First-principles data

wurtzite AlN with Zn on 8.33% of the cation sites and Hf on 8.33% of the cation sites, (0001) film at 0% biaxial strain, one quasi-random Al40Zn4Hf4N48 cell, lowest unconstrained path found for polarization reversal in 48 formula units by r2SCAN+rVV10 -> volume per cation site at the transition state 21.89 Å3, (c/a)_TS 1.600, calculated band-gap energy (at the transition state) 2.81 eV
zincblende AlN with 2.08% of the cations replaced by Hf and 2.08% of the anions by C, zero external stress, random alloy modelled by one Al47HfCN47 SQS by r2SCAN+rVV10 -> V per cation 21.03 Å3
polar orthorhombic (Pca21) Hf0.5Zr0.5O2 with N on 3.12% of the anion sites and compensating vacancies on 1.56% of the O sites, (111) film at -2% biaxial strain, one quasi-random Hf16Zr16O61N2 cell, uniform polarization reversal with oxygen crossing the cation planes, through Pbcm by r2SCAN+rVV10 -> volume per cation site at the transition state 32.41 Å3, calculated band-gap energy (at the transition state) 3.14 eV
Hf0.5Zr0.5O2 in the antipolar Pbca structure with a cation-site Ti doping level of 12.5%, film constrained in plane to the (111) net of the polar phase, biaxially strained by -2%, own lowest-energy orientation, alloy modeled by one Hf14Zr14Ti4O64 SQS by r2SCAN+rVV10 -> V per cation 31.94 Å3, mean of the two in-plane normal stresses (positive in tension) -7.4 GPa
wurtzite AlN with Hf on 6.25% of the cation sites and compensating vacancies on 2.08% of the cation sites, (0001) film at +2% biaxial strain, one quasi-random Al44Hf3N48 cell, uniform polarization reversal through the layered hexagonal structure by r2SCAN+rVV10 -> volume per cation site at the transition state 19.39 Å3, (c/a)_TS 1.365, calculated band-gap energy (at the transition state) 3.22 eV
polar orthorhombic (Pca21) Hf0.5Zr0.5O2, clamped to the polar phase's (011) plane at -2% biaxial strain, in its own lowest orientation, one quasi-random Hf16Zr16O64 cell by r2SCAN+rVV10 -> V per cation 32.79 Å3, mean of the two in-plane normal stresses (positive in tension) -7.9 GPa
Mg:Hf0.75Zr0.25O2 in the antipolar Pbca phase, 6.25 cation% Mg, with compensating V_O on 3.12% of O sites, zero external stress, random alloy modelled by one Hf23Zr7Mg2O62 SQS by r2SCAN+rVV10 -> V per cation 32.99 Å3
polar orthorhombic (Pca21) Hf0.5Zr0.5O2 with C on 1.56% of the anion sites and compensating vacancies on 1.56% of the O sites, stress-free, one quasi-random Hf16Zr16CO62 cell, uniform polarization reversal with the polar and spacer layers swapping roles by r2SCAN+rVV10 -> volume per cation site at the transition state 33.66 Å3, calculated band-gap energy (at the transition state) 2.99 eV
polar orthorhombic Hf0.5Zr0.5O2 (space group 29) with cation-site Mg at 6.25% and compensating O vacancies on 3.12% of the O sublattice, (111) film with εxx = εyy = 0% in the film plane, one Hf15Zr15Mg2O62 SQS supercell, homogeneous reversal via space group Pbcm, O atoms traversing the cation planes by r2SCAN+rVV10 -> volume per cation site at the transition state 33.09 Å3, calculated band-gap energy (at the transition state) 3.82 eV
Mg/W co-doped rocksalt GaN with 25% Mg and 8.33% W on the cation sites, zero external stress, random alloy modelled by one Ga32Mg12W4N48 SQS by r2SCAN+rVV10 -> V per cation 19.36 Å3
charge-compensated La-doped tetragonal Hf0.75Zr0.25O2 (P42/nmc) with La on 6.25% of cation sites and vacancies on 1.56% of O sites, zero external stress, random alloy modelled by one Hf23Zr7La2O63 SQS by r2SCAN+rVV10 (remark: the tetragonal cell is distorted, and is tetragonal only on average) -> V per cation 33.88 Å3
P42/nmc tetragonal ZrO2 containing 6.25% germanium and 6.25% cerium on the metal sites, zero external stress, random alloy modelled by one Zr28Ge2Ce2O64 SQS by r2SCAN+rVV10 -> V per cation 33.65 Å3